First-principles data

InCuMg2S4 in I-42m, No. 121; PBEsol; mean atomic volume: 21.6 Å^3/atom